Computed values

## Mo(110), with half a layer of O in threefold hollows (2×1), surface Mo atom (bonded to H, O and 10 Mo, and to C of the adsorbate; 1.1 Å below the adsorbate-free surface's top heavy atom) beside reacted imidazole (split into C3H3N2 (on Mo) and H (on Mo)), coverage 0.89 per nm²
r2SCAN on r2SCAN+rVV10 geometries results
remark: other products may be lower
Mo Bader charge (ground state): 0.70 e
QTAIM charge of Mo in the presence of the core hole, including the hole's charge: 0.21 e